DFT results

bare Cu(111), P atom (bonded to 3 O and C) of intact adsorbed BuPO3H2, coverage 0.67 per nm² by r2SCAN on r2SCAN+rVV10 geometries → ground-state q_Bader(P) 3.46 e, QTAIM charge of P in the presence of the core hole, including the hole's charge 2.73 e, screening electrons gained by the adsorbate with the core hole (Bader count, which overstates charge transfer) 0.35
h-BN, nearest-neighbor H_i–V_N pair, 0 charge state, lattice parameters fixed at experimental values by r²SCAN (remark: such values missed their lab check) → initial-state N 1s core-level shift (CLS) in binding energy vs. pristine bulk, mean over 2 atoms 2.3 Å from the defect centre -0.17 eV, initial-state N 1s core-level shift (CLS) in binding energy vs. pristine bulk, mean over 2 atoms 2.5 Å from the defect centre 0.40 eV, initial-state N 1s core-level binding energy shift relative to the pristine crystal for an atom 2.9 Å from the defect center -0.02 eV, initial-state N 1s core-level binding energy shift relative to the pristine crystal for an atom 3.0 Å from the defect center -0.03 eV, initial-state N 1s core-level binding energy shift relative to the pristine crystal for an atom 3.1 Å from the defect center -0.11 eV, initial-state N 1s core-level shift (CLS) in binding energy vs. pristine bulk, mean over 2 atoms 3.2 Å from the defect centre -0.02 eV